Calculated properties

* Pb<sub>24</sub>O<sub>23</sub>Se (Amm2, #38): HSE06+D3 mean atomic volume 19.8 Å^3/atom